We ran r²SCAN+rVV10 on the tetragonal YSi₂(001)/orthorhombic CuSe₂(101) interface and found that its interface separation energy is 2.06 J/m2, its shortest distance across the interface is 2.24 Å and its work function of YSi₂ minus that of CuSe₂ is -0.58 eV.
When a tetragonal AgInSe₂(110)/cubic CdSe(110) heterostructure is calculated with r²SCAN+rVV10 with dielectric-dependent hybrid r²SCAN band edges (remark: not checked against measurements), the band offset VBM(AgInSe₂) − VBM(CdSe) is 0.49 eV and the band offset CBM(AgInSe₂) − CBM(CdSe) is -0.22 eV.
We ran r²SCAN+rVV10 on the cubic TbZn(100)/cubic Mo(100) interface and found that its interface separation energy is 3.98 J/m2, its shortest distance across the interface is 2.55 Å and its work function of TbZn minus that of Mo is 0.28 eV.
When crystalline HfC on an a-HfO₂ substrate, interfacial oxygen 7 nm⁻² is calculated with r2SCAN (remark: a learned potential made the glass; this method failed its lab check), the effective gate work function φ_m,eff is 3.705 eV.
When W(110) in contact with SrVO₃(110) is calculated with r²SCAN+rVV10, the work of interfacial separation per unit area is 2.28 J/m2, the interfacial work of adhesion (bounded above by 2γ of the metal) is 2.28 J/m2, the equilibrium wetting angle θ_eq is 115 degrees and the interfacial distance is 1.39 Å.
We ran dielectric-dependent PBE0 on amorphous Y1O1.29N0.14 on monolayer WS2 (remark: a learned potential made the glass; this method failed its lab check) and found that its computed insulator band gap is 4.305 eV.
When the 6H-SiC(0001)/YAu interface is calculated with r²SCAN with HSE06 band edges (remark: this method failed its lab check), the electron barrier height is 1.29 eV and the hole barrier height is 1.62 eV.
When W₃Cu on an a-ZrO₂ substrate is calculated with r2SCAN (remark: a learned potential made the glass; this method failed a lab check: effective work function on HfO₂), the effective gate work function φ_m,eff is 4.093 eV.
We ran HSE06 + SOC on the In₀.₈₁₂₅Ga₀.₁₈₇₅As₀.₄₃₇₅P₀.₅₆₂₅/Ga₀.₁₈₇₅In₀.₈₁₂₅P interface on InP(001) and found that its band offset CBM(In₀.₈₁₂₅Ga₀.₁₈₇₅P) − CBM(In₀.₈₁₂₅Ga₀.₁₈₇₅As₀.₄₃₇₅P₀.₅₆₂₅) is 0.224 eV, its band offset VBM(In₀.₈₁₂₅Ga₀.₁₈₇₅As₀.₄₃₇₅P₀.₅₆₂₅) − VBM(In₀.₈₁₂₅Ga₀.₁₈₇₅P) is 0.156 eV, its computed bandgap of In₀.₈₁₂₅Ga₀.₁₈₇₅As₀.₄₃₇₅P₀.₅₆₂₅ is 0.988 eV and its computed bandgap of Ga0.1875In0.8125P is 1.368 eV.
We ran r2SCAN on amorphous Ga0.6Ti0.4O1.7 on monolayer WSe2 (remark: a learned potential made the glass; this method failed its lab check) and found that its gate insulator density ρ_ins is 4.125 g/cm³ and its gate dielectric optical permittivity ε_opt is 3.747.
We ran r²SCAN+rVV10 on the cubic PbTe(100)/cubic ScN(100) interface and found that its interface separation energy is 0.56 J/m2, its shortest distance across the interface is 3.27 Å and its interfacial dipole shift is 0.23 eV.
We ran r²SCAN+rVV10 on I4/mmm MoSi2(001) on R-3m NaInSe2(10-14) (remark: this method failed a lab check: work of separation) and found that its interface separation energy is 0.84 J/m2.
We ran r2SCAN on an a-SiO₂/largely crystalline HfO₂ stack with a dipole layer of 50% Ba/50% Ga oxide (remark: a learned potential made the glass) and found that its ΔV_th is -0.695 V, its extra thickness is 2.565 Å and its relative energy per cation (crystalline oxide = 0) is -0.844 eV.
When Tl(0001) in contact with baddeleyite-structured ZrO₂(111) is calculated with r²SCAN+rVV10, the interfacial distance is 2.41 Å.
We ran a dielectric-dependent hybrid + SOC on the LaAlO₃/YAlO₃ interface on YAlO₃(001) (remark: this method failed a lab check: barrier for electrons) and found that its band offset CBM(YAlO₃) − CBM(LaAlO₃) is 2.611 eV.
When the tetragonal NbRu(110)/monoclinic SrAl₄O₇(001) interface is calculated with r²SCAN+rVV10 (remark: this method failed a lab check: work of separation), the interface separation energy is 2.21 J/m2.
We ran r²SCAN+rVV10 with HSE06 band edges on a rhombohedral KNdS₂(101̄4)/orthorhombic PtGeSe(010) heterostructure (remark: 4f levels left out) and found that its band offset VBM(KNdS₂) − VBM(PtGeSe) is -0.84 eV and its band offset CBM(KNdS₂) − CBM(PtGeSe) is 1.34 eV.
When the GaSb(001)/NbRh interface is calculated with r²SCAN with HSE06 band edges (remark: this method failed its lab check), the electron barrier height is 0.32 eV and the hole barrier height is 0.22 eV.
When the F-terminated diamond(001)/Ba interface is calculated with r²SCAN with HSE06 band edges (remark: this method failed its lab check), the electron barrier height is 0.28 eV and the hole barrier height is 5.01 eV.
We ran r²SCAN+rVV10 on the cubic MgO(100)/orthorhombic BaZnOS(010) interface and found that its interface separation energy is 0.36 J/m2, its shortest distance across the interface is 2.81 Å and its interfacial dipole shift is -0.21 eV.
When the InAlAs₂(001)/Lu₃Si₅ interface is calculated with r²SCAN with HSE06 band edges (remark: this method failed a lab check: a barrier's change between two contacts on one III–V crystal; this method failed a lab check: a barrier's change between two nitrides or other such compounds on Si or Ge), the electron barrier height is 0.87 eV and the hole barrier height is 0.49 eV.
When the Ga₂AsP(110)/CaSi interface is calculated with r²SCAN with HSE06 band edges (remark: this method failed a lab check: a barrier's change between two contacts on one III–V crystal; this method failed a lab check: a barrier's change between two nitrides or other such compounds on Si or Ge), the electron barrier height is 1.00 eV and the hole barrier height is 0.81 eV.
We ran HSE06 + SOC on the AlSb0.875As0.125/Cd0.6875Hg0.3125Se interface on AlSb0.875As0.125(110) and found that its band offset VBM(AlAs₀.₁₂₅Sb₀.₈₇₅) − VBM(Hg₀.₃₁₂₅Cd₀.₆₈₇₅Se) is 0.794 eV, its computed bandgap of AlSb0.875As0.125 is 1.518 eV and its computed bandgap of Cd0.6875Hg0.3125Se is 0.806 eV.
We ran r²SCAN+rVV10 with HSE06 band edges on a hexagonal YInO₃(101̄0)/cubic ScPtSb(100) heterostructure and found that its band offset VBM(YInO₃) − VBM(ScPtSb) is -3.35 eV and its band offset CBM(YInO₃) − CBM(ScPtSb) is -0.55 eV.
When the cubic DyH₂(110)/tetragonal Ta₅Ge₃(110) interface is calculated with r²SCAN+rVV10, the interface separation energy is 2.70 J/m2, the shortest distance across the interface is 1.93 Å and the work function of DyH₂ minus that of Ta₅Ge₃ is -3.02 eV.
When the a-Sr₀.₈Ga₀.₂O₁.₁/4H-SiC insulator-semiconductor interface is calculated with dielectric-dependent PBE0 (remark: a learned potential made the glass), the computed insulator band gap is 4.798 eV.
When Hg0.1875Mg0.8125S/Hg0.625Zn0.375S on GaAs(110) is calculated with HSE06 + SOC, the band offset CBM(Hg₀.₆₂₅Zn₀.₃₇₅S) − CBM(Hg₀.₁₈₇₅Mg₀.₈₁₂₅S) is -1.092 eV, the band offset VBM(Hg₀.₁₈₇₅Mg₀.₈₁₂₅S) − VBM(Hg₀.₆₂₅Zn₀.₃₇₅S) is -0.881 eV, the computed bandgap of Hg₀.₁₈₇₅Mg₀.₈₁₂₅S is 3.206 eV and the computed bandgap of Hg₀.₆₂₅Zn₀.₃₇₅S is 1.234 eV.
We ran r²SCAN with HSE06 band edges on the AlN(0001̄)/ScSi interface (remark: this method failed its lab check) and found that its electron barrier height is 2.81 eV and its hole barrier height is 2.80 eV.
We ran r²SCAN+rVV10 on Re(0001) in contact with ZnTiO₃(0001) and found that its interfacial distance is 2.11 Å.
When Ag(001) on Li3PO4(110) (lithiophosphate structure) is calculated with r²SCAN+rVV10 with HSE06 band edges, the electron barrier height is 4.61 eV.
We ran r²SCAN with HSE06 band edges on crystalline Os on an a-HfSiO₄ substrate, interfacial oxygen 4.5 nm⁻² (remark: a learned potential made the glass; doubtful) and found that its hole barrier height is 3.472 eV.
We ran r²SCAN+rVV10 with HSE06 band edges on Pm-3m NiAl(110) on Fm-3m Tl2PtCl6(110) (remark: this method failed a lab check: a barrier's change between two metals on one substrate) and found that its electron barrier height is 0.82 eV and its hole barrier height is 1.74 eV.